Simulation summary

## gas-phase reaction Ni(acac)2 + H2O → Ni(OH)(acac) + Hacac, acac: acetylacetonato
r²SCAN-D4//PBE0-D3(BJ) results
remark: not checked against measurements; a ground state's spin is unsure; the program warned about an electronic state
enthalpy of reaction at 298 K: 123.5 kJ mol⁻¹